Calculated properties

| crystal | space group | theory | formation energy from the elements [eV per atom] |
|---|---|---|---|
| MnAl2Si | P63/mmc | r2SCAN meta-GGA | -0.19 |